DFT results

Ca2Au3InGa4 (space group P-4m2, tetragonal), Cd substituting for Ga (site 1 of 3), doped with 25% cadmium | r2SCAN meta-GGA | density of states within about 0.4 eV of the Fermi level: 0.395 states/eV per atom
BaCaZn2Ga2 (space group P-3m1, trigonal), Al substituting for Ga, site fraction 1/8 | DFT-LDA | density of states within about 0.4 eV of the Fermi level: 0.524 states/eV per atom
Sc5HfN6 (space group C2/m, monoclinic), Mo substituting for Sc (site 1 of 3), site fraction 1/15 | vdW-DF-C09 | density of states within about 0.4 eV of the Fermi level: 0.165 states/eV per atom
HfW2TiSi4 (space group Pm) | DFT-LDA | density of states within about 0.4 eV of the Fermi level: 0.454 states/eV per atom
BaPdAg (space group P-6m2) | r2SCAN meta-GGA | density of states within about 0.4 eV of the Fermi level: 0.346 states/eV per atom
TiMo2CrN4 (space group Cm, monoclinic), C substituting for N (next to 3 Cr and 3 Ti), site fraction 1/16 | DFT (PBEsol) (remark: doubtful: the cells may differ in a second way, such as a distortion that only some of them made, so their differences needn't come from the stated change) | density of states within about 0.4 eV of the Fermi level: 0.493 states/eV per atom | spin polarisation near the Fermi level: -1.31 % | net spin moment of the cell: 0.336 μB | largest spin moment on one atom: 1.342 μB
YScPd (space group Pnma) | HSE06 hybrid DFT | density of states within about 0.4 eV of the Fermi level: 0.850 states/eV per atom
NaReF6 (space group Fm-3m), W substituting for Re, 1 in 4 | DFT (PBEsol) | density of states within about 0.4 eV of the Fermi level: 0.548 states/eV per atom | spin polarisation near the Fermi level: 86.21 % | net spin moment of the cell: 7 μB | largest spin moment on one atom: 1.155 μB
IrRhIn2 (space group Fm-3m), Au substituting for Ir, 1 in 8 | DFT (PBEsol) | density of states within about 0.4 eV of the Fermi level: 0.536 states/eV per atom
YPd2Al (space group P63/mmc) | SOGGA | density of states within about 0.4 eV of the Fermi level: 0.542 states/eV per atom
Ta5W (space group Cmmm, orthorhombic), neutral Ta-site vacancy (next to 12 Ta and 2 W), 24-atom supercell | r²SCAN+SOC | density of states within about 0.4 eV of the Fermi level: 1.058 states/eV per atom
Sn8Ge7Si (space group P1), As substituting for Sn (site 3 of 8), 1 in 16 | vdW-DF-cx | density of states within about 0.4 eV of the Fermi level: 0.199 states/eV per atom
Mn3Cr5Co4Ge4 (space group P-43m) | LDA (VWN) (remark: doubtful) | density of states within about 0.4 eV of the Fermi level: 0.684 states/eV per atom | spin polarisation near the Fermi level: 47.17 % | largest spin moment on one atom: 2.485 μB
L12 TaRh3 | TPSS | density of states within about 0.4 eV of the Fermi level: 0.606 states/eV per atom
Ag3Al4 (space group R3m, rhombohedral), Ga substituting for Al (site 4 of 4), site fraction 1/16 | r2SCAN meta-GGA (remark: doubtful) | density of states within about 0.4 eV of the Fermi level: 0.264 states/eV per atom
W5Mo3 (space group Pmm2, orthorhombic), neutral W antisite on the Mo site (next to 4 Mo and 4 W), 32-atom supercell | HSE06 hybrid DFT | density of states within about 0.4 eV of the Fermi level: 0.367 states/eV per atom
La2Pd3ZnGe4 (space group C222, orthorhombic), Cu substituting for Ge (site 2 of 3), site fraction 1/12 | HSE06 hybrid DFT | density of states within about 0.4 eV of the Fermi level: 0.332 states/eV per atom
InAu5Sb2 (space group P2_1/m, monoclinic), Pb substituting for In, site fraction 1/4 | r2SCAN meta-GGA | density of states within about 0.4 eV of the Fermi level: 0.345 states/eV per atom
NbW3S3Se5 (space group P3m1, trigonal) | rVV10 | density of states within about 0.4 eV of the Fermi level: 0.279 states/eV per atom
W2MoCo3 (space group Pmm2, orthorhombic), neutral Mo antisite on the W site (next to 9 Co, 1 Mo and 2 W), 36-atom supercell | DFT (PBEsol) | density of states within about 0.4 eV of the Fermi level: 1.180 states/eV per atom
La2MnIr3Si4 (space group C222), Ge substituting for Si (site 3 of 3), 1 in 12 | DFT (PBEsol) | density of states within about 0.4 eV of the Fermi level: 0.684 states/eV per atom | spin polarisation near the Fermi level: -12.87 % | net spin moment of the cell: 6.783 μB | largest spin moment on one atom: 2.354 μB
pašavaite (Pd3Pb2Te2), Pt substituting for Pd (9-fold site), site fraction 1/12 | r2SCAN meta-GGA | density of states within about 0.4 eV of the Fermi level: 0.301 states/eV per atom
Y3Pd2Cd4 (space group C2/m) | TASK | density of states within about 0.4 eV of the Fermi level: 0.403 states/eV per atom
Mg3Y3IrCuZn (space group P3, trigonal), neutral Mg-site vacancy, 27-atom supercell | vdW-DF-C09 | density of states within about 0.4 eV of the Fermi level: 0.781 states/eV per atom